Calculated properties

an O vacancy near the interface of amorphous HfO2 on monolayer MoS2, 4.3 Å into the amorphous HfO2 from interface 2, at a site bonded to 4 Hf / HSE06+D3(BJ) (remark: one site in one model; this method missed its lab check) / isotropic part of the 177Hf hyperfine tensor at the atom with the largest spin, charge state +1 117.9 MHz
O vacancy with Mg in place of Hf beside it near the interface of amorphous HfO2 on amorphous SiO2, 1.2 Å deep in a-HfO2, measured from interface 1 / HSE06 (remark: one site in one model; this method missed its lab check) / isotropic part of the 177Hf hyperfine tensor at the atom with the largest spin, charge state -1 124.4 MHz